Calculated properties

Formula & Symmetry & System & Method & Mean density of states in a window of roughly ±0.4 eV centred on E_F [states/eV per atom] \\
\hline
Ti2MoCu & P4/mmm, no. 123 & substitutional Mg on the Ti site, substitution level 1/16 & DFT (r2SCAN) & 0.908 \\